At the vdW-DF3-opt1 level, La4PdPtN4 (Cmmm) (remark: doubtful: it includes the strain energy of another functional's geometry) shows an E_form of -1.4 eV/atom. At the rSCAN level, KTlTe2 (I4/mcm) (remark: doubtful: it includes the strain energy of another functional's geometry) shows an E_form of -0.7 eV/atom. According to GGA-PBEsol, Sr2V2O7 (distrontium divanadate) (C2/m) has an E_form of -2.8 eV/atom. At the PET-OMat-S (machine-learned potential) level, Cr4AgZnTe4Se4 (Imm2) shows an E_form of -0.4 eV/atom. At the MACE-MPA-0 (machine-learned potential) level, Y3RhPd2Ga3 (P-62m) shows an E_form of -0.9 eV/atom. At the r²SCAN level, Mn4Pd5Ag (P4/mmm) (remark: not the ground state) shows an E_form of -0.4 eV/atom. At the DFT-LDA level, Cs2NbSeCl5 (I4mm) (remark: doubtful: it includes the strain energy of another functional's geometry) shows an E_form of -1.7 eV/atom. At the BEEF-vdW level, Zr4Ta2Si3C2 (C2) shows an E_form of -0.4 eV/atom. According to SevenNet-0 (machine-learned potential), ordered Fe3Al1.5In0.5Si3 (P1) has an E_form of -0.4 eV/atom. At the GGA-PBEsol level, MgPd2Cu (Fm-3m) shows an E_form of -0.5 eV/atom. At the PBEsol+D3(BJ) level, Cs2K2ZnBiSb (R3m) (remark: doubtful: it includes the strain energy of another functional's geometry) shows an E_form of -0.3 eV/atom. At the DFT-LDA level, SrAgBi (F-43m) (remark: doubtful: it includes the strain energy of another functional's geometry) shows an E_form of -0.6 eV/atom.